Simulation summary

According to PBEsol on r2SCAN+rVV10 geometries, Sr4Sn3O10 (Ruddlesden-Popper) (stress-free, space group P21/c, the ideal Ruddlesden-Popper cell's axes a ≤ b) (remark: not checked against measurements; the Ruddlesden-Popper cell can't hold tilts that may lower it) has an average Born effective charge of Sr along the a axis of 2.46 e, a ⟨Z*_bb⟩ of Sr of 2.46 e, a mean Sr Born charge Z* parallel to the c axis of 2.59 e, an average Born effective charge of Sn along the a axis of 4.28 e, a ⟨Z*_bb⟩ of Sn of 4.28 e and a mean Sn Born charge Z* parallel to the c axis of 3.98 e.